r²SCAN run on La₂Pt₄In₅ intermetallic [#69] finished: principal EFG component Vzz at the Pt site = -11.7 ×10²¹ V/m², Pt quadrupolar asymmetry parameter ηQ = 0.65
r²SCAN run on W2NiIr [Pmmm] finished: principal EFG component Vzz at the Ir site = -11.0 ×10²¹ V/m², Ir quadrupolar asymmetry parameter ηQ = 0.84, Ir NQCC (absolute value) = 216 MHz, max. NQR freq. (Ir) = 120 MHz
r2SCAN+rVV10 with HSE06 band edges run on cubic carbon (100)/hexagonal molybdenum ditelluride (0001) heterointerface finished: valence-band offset (C minus MoTe₂) = -0.85 eV, conduction-band offset (C minus MoTe₂) = 3.26 eV
r²SCAN run on lanthanum rhodium iridium germanide LaRhIrGe₂ [#129] finished: principal EFG component Vzz at the Rh site = 1.97 ×10²¹ V/m²
r2SCAN with HSE06 band edges run on chalcopyrite CuBSe₂ [#122], B interstitial (remark: further charges may be stable) finished: no. of unpaired electrons for defect charge +1 = 0.00
r²SCAN run on Ti4Mn3Ga [P4/mmm] finished: convex hull distance ΔE_hull = 7 meV atom⁻¹
r2SCAN + spin-orbit coupling run on Ni₁₅CuAl₄ intermetallic [#123] finished: magnetic anisotropy constant K = 0.0066 MJ/m³, magnetic anisotropy energy (MAE) = 0.0006 meV per magnetic atom
HSE06 run on α-quartz GeO₂ [#152], pair made of an Y-for-Ge substitution and an Y-for-Ge substitution (remark: Y_Ge can rearrange into a lower defect) finished: association energy ((Y_Ge-Y_Ge)⁰ formed from Y_Ge⁰ + Y_Ge⁰, positive means attraction) = 2.70 eV